Simulation summary

* ZnHgSSe [P6_3mc, no. 186]: HSE06 computed VBM–CBM gap 1.27 eV
* CuLiRbAs [P2_1/m, no. 11], +2% isotropic strain within the (001) plane: GW (G0W0 from HSE06) computed VBM–CBM gap 1.33 eV
* PbRuBa2S6 [P4/mmm, no. 123]: mBEEF computed VBM–CBM gap 0.00 eV
* AlNiAsSe [R3m, no. 160], lattice parameters set to ZnAlAsSe values: PBEsol computed VBM–CBM gap 0.00 eV
* Pt3O8 [R-3, no. 148], +2% isotropic strain within the (0001) plane: revTPSS computed VBM–CBM gap 0.00 eV
* Bi2SrS4 [R-3m, no. 166]: N12-SX computed VBM–CBM gap 1.93 eV
* Li4BaSb2 [R-3m, no. 166], [0001], [11-20] shear strain component = +6.75%: GW (G0W0 from r2SCAN) computed VBM–CBM gap 1.14 eV
* AuPt2Ni2Sc [Imm2, no. 44], +2.4% isotropic strain within the (001) plane: HSE06 computed VBM–CBM gap 0.00 eV